First-principles data

We ran SevenNet-l3i5 (machine-learned potential) on monoclinic aluminum orthoniobate (space group #12) and found that its volume is 12.2 Å³/atom.
When a Ge atom occupying a P lattice site (site 1 of 2) in monoclinic GaAl4P2Sb3 (space group #8) (1 in 6) is calculated with DFT (PBEsol), the lattice constant a is 7.167 Å, the lattice constant b is 4.159 Å, the lattice constant c is 17.30 Å, the mean distance from the doped site to its 4 nearest neighbours is 2.484 Å and the change in volume per atom is 0.460 %.
We ran DFT (LDA) on a sheet of W2ReS5Se (remark: doubtful: it includes the strain energy of another functional's geometry) and found that its energy of formation is -0.72 eV/atom.
When a Sn atom occupying an In lattice site (site 2 of 3) in triclinic In3Ga4P7 (space group #1) (1 in 6) is calculated with DFT (PBEsol), the lattice constant a is 3.987 Å, the lattice constant b is 6.928 Å, the lattice constant c is 11.95 Å, the mean distance from the doped site to its 4 nearest neighbours is 2.553 Å and the change in volume per atom is 0.937 %.